the reaction Ir(C2H4)2(acac)* → Ir(CH3C(O)CC(CH3)O)(C2H4)2* + H* on Ir(211) precovered with 2.2 Si per nm² (1.82 nm² cell, acac: acetylacetonate) was studied in RPBE//rev-vdW-DF2 (remark: the clean surface's value is doubtful; it binds differently on the clean surface), where its change in transition-state energy from the clean surface, with both energies relative to the gas equals 0.05 eV. The O–O complex (O<sub>N</sub>–O<sub>N</sub>) in hexagonal boron nitride (at the measured lattice, charge -1, spin 1/2, about C1 symmetry, nucleus: N with 3 B at 1.40 to 1.45 Å, 2.39 Å from the atom with the most spin) was studied in r2SCAN on HSE06 geometries (remark: in a test radical the isotropic part was over 25% off the all-electron value), where its ¹⁴N isotropic hyperfine coupling constant equals 2.46 MHz and its ¹⁴N anisotropic hyperfine constant b (A∥ = a + 2b) equals 1.46 MHz. Within r2SCAN+rVV10, an F atom (in C2F3; bonded to C; F-C 1.37 Å; one of 2 alike) of reacted hexafluorobutadiene (split into C2F3 (on N and Si), C2F2 (on N and Si) and F (on Si)) on clean β-Si<sub>3</sub>N<sub>4</sub>(0001) slab (surface coverage 0.67 nm⁻²) (remark: the surface is metastable, as it has a lower form; other products may be lower) is found to have a height along the surface normal, measured from the adsorbate-free slab's topmost heavy atom of 2.2 Å. Within r2SCAN on HSE06 geometries, the Mg–N complex (Mg<sub>Ti</sub>–N<sub>O</sub>) in anatase titania (I4<sub>1</sub>/amd, #141) (charge 0, spin 1/2, about Cs symmetry, nucleus: O with 3 Ti at 1.91 to 1.99 Å, 2.69 Å from the atom with the most spin, mean of 2 alike) is found to have a ¹⁷O nuclear quadrupole coupling e²Qq/h of -0.80 MHz and a Voronoi atomic spin population ρ of 0.017 electrons. Within RPBE, Ni5 cluster adsorbed on clean TaC(100) (lowest-energy isomer identified, without surface reaction) (remark: the same calculation in r2SCAN+rVV10 missed its lab check) is found to have an energy gain per atom on clustering of isolated adatoms (positive if clustering is favorable) of 0.66 eV, an energy to remove one atom from the cluster as an isolated adatom of 0.62 eV, an excess energy per atom relative to the bulk metal of 0.48 eV, an energy released per atom on forming the adsorbed cluster from free gas-phase atoms (positive if exothermic) of 3.65 eV and a dissociation energy into adsorbed 3-atom and 2-atom clusters of 0.70 eV. Within r2SCAN+rVV10, the removal of one surface atom as AuCl2(g) on initially bare Au(111), after adsorbing 10.3 Cl per nm² (0.87 nm² cell) (remark: not checked against measurements; a rebuilt layer, which a real surface needn't reach; an upper bound) is found to have an E<sub>removal</sub> (easiest site found, any ligands from the surface) of 1.81 eV. One impact of a neutral 25 eV F atom on bare Si(100), with buckled dimers (p(2×2)) (incident along the normal, on a line that passes 1.79 Å from Si at the top and 0.84 Å from Si 1.4 Å below the top, slab at 0 K) was studied in r2SCAN molecular dynamics (remark: not checked against measurements; not converged with the k-mesh; one trajectory, not a mean), where its relaxed retained-F depth below the host's top atom, negative above it equals 4.0 Å, its N<sub>broken</sub>, slab bonds still broken between remaining atoms after relaxing equals 4 and its N<sub>new</sub>, new bonds in the slab between remaining atoms after relaxing equals 6. Within rev-vdW-DF2, the reaction Si2H6* → 2 SiH3* on Co/Si-terminated CoSi(100) precovered with 0.6 iPr-dad per nm² (1.56 nm² cell, iPr-dad: 1,4-diisopropyl-1,4-diazabutadiene) (remark: this method missed its lab check on clean surfaces' barriers) is found to have a reverse activation energy relative to the separately adsorbed products of 1.21 eV and an energy of the activated complex relative to the reactant in the gas phase of -1.67 eV. An O atom (bonded to S) of intact adsorbed MeSO3H on clean TiN(100) surface (surface coverage 0.86 nm⁻²) was studied in r2SCAN ΔSCF on r2SCAN+rVV10 geometries (remark: not checked against measurements; at best metastable, as a reacted form is lower), where its initial-state part of the O 1s shift (relative to O bonded to S in gaseous MeSO3H, 1.43 Å from its heavy neighbour, after adding the adsorbate-free surface's work function) equals 0.84 eV. Within r²SCAN, Ga on Zn's site in zinc-blende ZnSe (F-43m) (charge +1) is found to have a diagonal element of the isotropic on-site force-constant matrix of Ga of 9.4 eV/Å². Within r2SCAN with HSE06 band edges, a Na-for-Be substitution (Na<sub>Be</sub>) in bromellite (beryllia) (dopant-favourable growth limit, (Δμ_Na, Δμ_Be) = (-1.66, -4.85) eV with respect to the elements) (remark: not converged with the cell's size; not checked against measurements) is found to have a formation energy E<sub>f</sub> of the defect with charge -1 for a Fermi level at the top of the valence band of 5.44 eV and a defect formation energy with E<sub>F</sub> halfway between the VBM and CBM of 0.66 eV. Within RPBE on r2SCAN geometries, tungsten impurity atoms dissolved in Pd<sub>2</sub>Si (dipalladium silicide) (P-62m, #189) (element-rich limits at μ<sub>i</sub> = μ<sub>i</sub>(pure element) or where a vacancy formation energy reaches zero, other compounds neglected) (remark: the same calculation in r2SCAN missed its lab check) is found to have an activation energy for Pd-vacancy-mediated diffusion at equilibrium under Pd-rich conditions, referenced to the most stable site of 3.61 eV and an equilibrium activation energy Q for diffusion via Pd vacancies in the Si-rich limit, measured from its lowest-energy site of 1.74 eV. zinc-blende-type ZnO alloyed with Na and Sc at cation fractions of 8.33% and 8.33%, respectively (no applied stress, one SQS realization with cell contents Zn<sub>40</sub>Na<sub>4</sub>Sc<sub>4</sub>O<sub>48</sub>) was studied in r2SCAN+rVV10 (remark: not checked against measurements), where its relative energy with respect to the wurtzite phase equals 18.4 meV per formula unit. Within PBEsol ΔSCF on HSE06 geometries, a Si atom (bonded to 4 Si at 2.41 to 2.54 Å; 0.8 Å from the defect's centre; 4.0 Å into the Si from the interface) at a Si vacancy (charge -1; spin moment 1 μB; 4.6 Å into the Si from the interface) in a stack of HfO<sub>2</sub> film on the Si(001) substrate (remark: atoms' shifts narrowly missed their lab check; one small model of the interface; atoms move off their sites; the frozen core made Si's shifts 12% too large in test molecules) is found to have an initial-state contribution to the Si 2p core-level shift relative to the mean line position inside the defect-free Si of 0.40 eV and a Si 2p final-state shift, referenced to the mean peak position in the interior of the pristine Si of -0.18 eV. gaseous SeMePh (name: methyl(phenyl)selenium) was studied in binary-encounter-Bethe (BEB) theory on G0W0 levels//ωB97X-D3(BJ) (remark: not checked against measurements), where its Maxwellian electron-impact ionization rate coefficient at T<sub>e</sub> = 2 eV equals 1.1e-15 m³/s, its Maxwellian electron-impact ionization rate coefficient at T<sub>e</sub> = 3 eV equals 6.9e-15 m³/s, its Maxwellian electron-impact ionization rate coefficient at T<sub>e</sub> = 5 eV equals 3.7e-14 m³/s and its Maxwellian electron-impact ionization rate coefficient at T<sub>e</sub> = 10 eV equals 1.7e-13 m³/s. Within LAK on r2SCAN geometries, an H atom (neighbours In at 1.79 Å (which has 4 O), Zn at 2.12 Å (4 O); nearest O at 2.37 and 2.58 Å) at an O vacancy with one H 2.7 Å away (charge 0; as H on metal; the missing O was bonded to 1 In, 1 Ga and 2 Zn; the metals nearest to the vacant site are Ga at 1.7 Å, In at 2.0 Å, Zn at 2.8 Å, Zn at 3.0 Å and Zn at 3.0 Å) in amorphous In-Ga-Zn oxide (In:Ga:Zn = 3:1:2) (remark: not checked against measurements; a learned potential made the glass; it may ionize in a larger cell; this form is never the stable one in HSE06) is found to have a Fermi contact term of the ¹H hyperfine interaction of 98 MHz, a principal value of A(¹H) with the smallest magnitude of 97.0 MHz, a principal ¹H hyperfine coupling constant of intermediate magnitude of 98.0 MHz and a largest-magnitude principal value of the ¹H hyperfine tensor of 100 MHz. Within LAK on r2SCAN geometries, a Zn atom (bonded to 4 O; to 5 O without the defect; 2.36 Å from the defect) at an O vacancy (charge +2; the missing O was bonded to 3 In and 1 Zn; nearest metals In at 2.2 Å, Zn at 2.4 Å, In at 2.4 Å, In at 2.5 Å and Zn at 2.8 Å) in amorphous In-Ga-Zn oxide (In:Ga:Zn = 2:1:3) (remark: such values missed their lab check; a learned potential made the glass) is found to have a zinc-67 quadrupolar coupling C_Q of -19.9 MHz. Vacancy-assisted Ir migration in HfC (hafnium monocarbide) (Fm-3m, #225) (replacing hafnium, with a hafnium-site vacancy as its partner) was studied in r²SCAN (remark: this method missed its lab check), where its diffusion activation energy at constant vacancy concentration equals 4.24 eV. a wurtzite Zn<sub>0.67</sub>Mg<sub>0.33</sub>O(0001) capacitor with Mo-terminated MoN(0001) electrodes under short-circuit boundary conditions (8 cation monolayers (ML), ordered zigzag-chain arrangement of the rarer cation, NiAs-type MoN lattice-matched to the film by strain, one domain) was studied in r2SCAN+rVV10 (remark: not checked against measurements; an interface reacted; carriers spilled into the film in r2SCAN+rVV10, so barriers and fields reflect a pinned band edge, not the interface), where its out-of-plane polarization P<sub>z</sub> of the film's central structure, evaluated at zero field with the nonpolar layered hexagonal phase as the reference equals 81.7 μC/cm2 and its D at the film center equals 80.9 μC/cm2. A Cl atom (bonded to W, and to Rh of the surface; one of 2 alike) of intact adsorbed WCl5 on bare Rh(111) surface (surface coverage 1.01 nm⁻²) was studied in RPBE ΔSCF on r2SCAN+rVV10 geometries (remark: its lab check passed, but had no case like this; includes a rearrangement of the slab; may be in another magnetic state; at best metastable, as a reacted form is lower), where its BE(Cl 2p3/2) relative to the Fermi edge with single-line experimental calibration equals 198.59 eV. Within PBE0-D3(BJ)/SMD//B3LYP-D4, the oxidation of the Si–Si bond in the silicon cluster model SiH<sub>2</sub>F-SiH<sub>3</sub> by ClO⁻ in aqueous solution (3 additional explicit waters, etchant concentration 1 mol L⁻¹, via a stepwise oxidation mechanism, not the lowest route located) (remark: this method missed its lab check; only the oxidant's O transfer was searched, and its Cl transfer may be much faster) is found to have an activation free energy at 25 °C (largest rise from the reactants or any earlier minimum) of 45.3 kJ mol⁻¹. Within r2SCAN+rVV10, an N atom (bonded to H, C and Si, and to Cu of the surface) of intact adsorbed SiH2(NHtBu)2 on bare Cu(111) surface (surface coverage 0.67 nm⁻²) is found to have a N-H bond distance of 1.02 Å, a N-C bond distance of 1.50 Å, a N-Si bond distance of 1.78 Å, a length of the N-Cu bond to the substrate of 2.22 Å and a height along the surface normal, measured from the adsorbate-free slab's topmost heavy atom of 2.4 Å. Within r2SCAN+rVV10, a shorted capacitor of wurtzite Al0.67Sc0.33N (0001) on Al(111) and under Ru(0001) (8 cation planes thick, ordered alloy with zigzag chains of the rarer cation, fcc Al and hcp Ru strained to fit the film, abrupt single-domain model, polarized toward the top interface, at the interface that the polarization points away from) (remark: not checked against measurements; an electrode reconstructed) is found to have an interfacial separation (outermost film cations to first electrode plane) of 2.60 Å, a buckling of the first electrode layer of 0.86 Å, an areal charge density σ of the nearer electrode half from Bader analysis of 5.78 e/nm², an average Bader charge per N atom in the film's outermost N layer of -2.28 e and a height of the film's outermost N atom relative to its last cation plane of 0.58 Å. the third intermediate in the aqueous cleavage of the Si-N bond of SiF2-NH in the ring SiF2NH(SiH2NH)2 (a cluster model of silicon nitride) by water (helped by H3PO4) (3 further explicit waters, etchant at 1 mol/L, associative path; at this point: adduct) was studied in B3LYP-D4/C-PCM, where its Si–N_LG distance (LG: leaving group) equals 1.779 Å. the intermediate in the aqueous cleavage of the Si-Si bond of SiH(SiH3)2-SiH3 (a cluster model of silicon) by HF (4 further explicit waters, etchant at 1 mol/L, associative path; at this point: adduct) was studied in ωB97M-V/SMD//B3LYP-D4, where its Wiberg bond index (WBI) for the Si-Si bond to the departing group equals 0.81, its partial charge on the central Si from IAO population analysis equals 0.34 e, its IAO partial charge of the leaving silicon atom equals 0.19 e and its Wiberg bond index of the newly formed Si–F bond equals 0.25. A Ni-for-Ga substitution (Ni<sub>Ga</sub>) in ordered Ga<sub>0.75</sub>Al<sub>0.25</sub>P (P-43m, #215) (ordered alloy) was studied in r2SCAN with HSE06 band edges (remark: such peaks were too low in GaN; this method missed its lab check on levels), where its emission peak energy for radiative electron capture in charge state 0 equals 1.22 eV. An N atom (bonded to 2 C and Ta, and to Ni of the surface) of intact adsorbed Ta(NMe2)5 on bare NiSi(010), in the setting Pnma, whose b is the shortest axis (coverage 0.44 per nm²) was studied in PBEsol ΔSCF on r2SCAN+rVV10 geometries (remark: not checked against measurements; the thin slab distorts; the surface is metastable, as it has a lower form; at best metastable, as a reacted form is lower), where its core-level N 1s binding-energy shift (relative to N bonded to 2 C and Ta in gaseous Ta(NMe2)5, a mean over 5 such atoms, after adding the adsorbate-free surface's work function) equals 0.36 eV. Within r2SCAN+rVV10, the etch step (*Ge)SiI3 + I(g) → *Ge• + SiI4(g) (I• breaking the last Si-Ge back bond, from the Si side) on Ge(111) whose top-layer Ge atoms each carry one H (1.25 nm² surface cell) (remark: not checked against measurements; its electronic state is in doubt) is found to have a desorption energy of the product molecule of 0.41 eV. Within r²SCAN, an O atom (bonded to 2 Ga and 2 Zn; 3.42 Å from the defect) at interstitial H (charge +1; as a hydroxyl; nearest metals Zn at 2.3 Å, Ga at 2.5 Å, Ga at 2.6 Å, Zn at 2.7 Å and Ga at 3.1 Å) in amorphous In-Ga-Zn oxide (In:Ga:Zn = 1:3:6) (remark: such values missed their lab check; a learned potential made the glass) is found to have a C_Q(¹⁷O) of -2.28 MHz and an EFG tensor asymmetry of 0.39. The F–Zr complex (F<sub>O</sub>–Zr<sub>Al</sub>) in alpha-aluminium oxide (charge -1, spin 1/2, about C1 symmetry, nucleus: Zr with 5 O at 2.06 to 2.37 Å and 1 F at 2.11 Å, part of the defect and with the most spin) was studied in PBEsol on HSE06 geometries (remark: hardly checked against measurements for such a metal; the orbital term is left out, and may be large; the isotropic part lacks core polarization), where its b(⁹¹Zr) (axial hf coupling, A∥ = a + 2b) equals 22.4 MHz. Within PBEsol on rescaled r2SCAN geometries, a freestanding (001) thin film (t = 3.08 nm) of Pt<sub>2</sub>Si (diplatinum silicide) (I4/mmm, #139) (21 atomic layers, Si-terminated on both sides, T = 300 K, transport along [010]) (remark: not checked against measurements) is found to have a ballistic conductance per unit width G/W of 14.7 G₀/nm, a ballistic conductance per unit cross-sectional area of 0.371 ×10¹⁵ S/m², a ballistic conductance per area normalized to the bulk value of 0.742 and a bulk-normalized conductivity (CRTA, same τ as bulk) of 0.521. Within LAK on r2SCAN geometries, an O atom (bonded to 1 In and 2 Ga; 2.61 Å from the defect) at an O vacancy (charge +2; the missing O was bonded to 1 In, 1 Ga and 2 Zn; nearest metals Ga at 2.5 Å, In at 2.6 Å, Zn at 2.6 Å, Zn at 3.4 Å and Ga at 3.5 Å) in In-Ga-Zn oxide (amorphous, 1:2:1 metal atomic ratio) (remark: such values missed their lab check; a learned potential made the glass) is found to have a C_Q(¹⁷O) of 4.34 MHz.